Computed values

Task: estimate the MACE-MPA-0+D3(BJ) (machine-learned potential) result for SnGeO4 in I-4m2, No. 119 (under biaxial strain of -2.4% in the (001) plane).
Answer: volume 12 Å^3/atom

Task: estimate the GGA-PBEsol result for Pt4Pd6LiZn in I4/mmm.
Answer: volume 14 Å^3/atom

Q: What does HISS give for MnIrCoPb in F-43m (at 12 GPa)?
A: The net spin moment is 1.4 μB per atom.

Q: What does PBEsol+SOC give for Sn5S3Se2 in C2/m, No. 12 (remark: doubtful: it includes the strain energy of another functional's geometry)?
A: The ΔHf is -0.5 eV/atom.

Q: What does GGA-PBEsol give for SrPtO3 (strontium platinum oxide) in Imma, No. 74 (under biaxial strain of -1% in the (100) plane) (remark: without LO-TO splitting)?
A: The highest phonon wavenumber at q = 0 (without LO–TO splitting) is 637 cm-1.

Task: estimate the SevenNet-0 (machine-learned potential) result for the Ag-La-In compound Ag2La3In in P4/mmm, No. 123.
Answer: minimum optical phonon frequency ω_min at the Γ point (imaginary modes negative) 32.29 cm-1

Q: What does optB88-vdW give for In3GaNAs3 in P3m1?
A: The ΔHf is -0.1 eV/atom.

Q: What does r²SCAN+D4 give for NaLiAl2O4 (sodium lithium aluminum oxide) in R-3m, No. 166 (periodic 1/1 multilayer)?
A: The ΔHf is -3.0 eV/atom.

Task: estimate the WC result for NaBiSe2 (sodium bismuth selenide) in R3m, No. 160.
Answer: volume 27 Å^3/atom

Q: What does GGA-PBEsol give for SrCa2NP in P4/mmm, No. 123?
A: The computed energy band gap is 0.3 eV.

Q: What does r²SCAN give for Ti4N5 (titanium nitride) in I4/m, No. 87?
A: The volume is 10 Å^3/atom.

Task: estimate the LDA result for SrTl2O2 in R-3m.
Answer: direction-averaged hole mass mh (harmonic mean) 0.731 m₀

Q: What does GGA-PBEsol give for Ba4CuPdO6 (barium copper palladium oxide) in C2/m, No. 12?
A: The DOS within ~0.4 eV of EF is 0.308 states/eV per atom, the shear modulus (VRH average) is 43.89 GPa, the E_VRH is 114.2 GPa, the νH is 0.301, the longitudinal acoustic velocity (polycrystalline average) is 4.781 km/s and the transverse wave speed cT in a polycrystalline solid is 2.553 km/s.

Q: What does LDA give for Ba2CdSe2F2 in P-4m2, No. 115?
A: The Debye temperature from elastic constants is 250.1 K.

Q: What does PET-OMat-S (machine-learned potential) give for BaCuAgGeS3Se in P1 (remark: without LO-TO splitting)?
A: The highest phonon wavenumber at q = 0 (without LO–TO splitting) is 362 cm-1.

Task: estimate the GGA-PBEsol result for PtCoGeSi in Pmn21 (remark: without LO-TO splitting).
Answer: highest phonon wavenumber at q = 0 (without LO–TO splitting) 463 cm-1